Simulation summary

We ran G₀W₀@r²SCAN on RaAl2O4 (space group P6322) and found that its calculated electronic energy gap E_g in the G0W0 approximation is 6.49 eV. When PbRu₁₅C₆₄O₆₄ (space group C2/m) is calculated with r²SCAN+rVV10, the crystallographic density D_x is 2.61 g/cc, the energy relative to the most stable decomposition products is 273 meV atom⁻¹ and the cohesive energy of the solid is 6.07 eV atom⁻¹. We ran r²SCAN+rVV10 on Ce₄GeTe₃ (space group I4/mmm) and found that its magnetization M is 0.03 μB per atom. When the (1 1 0) Ni₅ZrO₄(BO₃)₂ surface (space group Pnma) is calculated with r²SCAN+U, the surface formation energy is 1.16 J/m². We ran r²SCAN on FePd₄ (space group P4/mmm) and found that its crystallographic density D_x is 11.03 g/cc, its energy relative to the most stable decomposition products is 14 meV atom⁻¹, its cohesive energy of the solid is 4.35 eV atom⁻¹ and its N(E_F) is 0.66 per eV per atom. When Tl2MgTe2 (space group Ibam) is calculated with HSE, the calculated E_g^dir is 1.89 eV and the calculated SOC-corrected band gap is 1.52 eV. When TaWO₅ (space group C2/c) is calculated with r²SCAN+U, the modulus of elasticity in shear is 106 GPa and the Young's modulus E is 275 GPa. When Hf₆C (space group P3̄1m) is calculated with GGA-PBEsol, the modulus of elasticity in shear is 70 GPa and the Young's modulus E is 178 GPa.